Compound  Symmetry  Case  Functional  V/N [Å³ per atom]
ordered Sn$_{0.25}$Si$_{0.75}$O$_{2}$  No. 65  -2.4% uniaxial strain parallel to [001]  rigid-ion Morse (force field)  9